[PBE0-D3(BJ)] the gas-phase reaction Ti(C5Me5)(OMe)3 + H2 → TiH(OMe)3 + C5Me5H (remark: not checked against measurements): heat of reaction at 298 K (ΔH, negative if exothermic) = 141.3 kJ mol⁻¹, reaction entropy ΔS_r (298 K, 1 bar) = 84 J/(mol K)
[r2SCAN+rVV10] SiMe3(NHSiMe3) adsorbed on amorphous SiO2 with 2.1 OSiMe3 and 2.1 OH per nm², coverage 0.69 per nm², intact (remark: one small patch, and a learned potential made the glass; the surface is metastable, as it has a lower form): surface deformation energy = 0.13 eV, E_def(adsorbate) = 0.04 eV, adsorbate-surface interaction energy relative to the deformed fragments = -0.93 eV, non-local dispersion part of the adsorption energy = -0.62 eV